First-principles data

[DFT-HSE06] GaP (gallium phosphide), substitutional manganese impurity at the gallium site, most stable configuration of each charge state (remark: it may have changed its form; not checked against measurements): change in defect formation energy at -1% strain under uniaxial stress along [110] for charge state 0, most favorable orientation = -45 meV
[DFT-HSE06] AlAs (aluminum arsenide), vacancy on the arsenic sublattice, most stable configuration of each charge state (remark: it may have changed its form; not checked against measurements): E_form(ε = -1%) − E_form(ε = 0), uniaxial σ ∥ [110], q = +1, E_F = E_V, lowest-energy orientation = 12 meV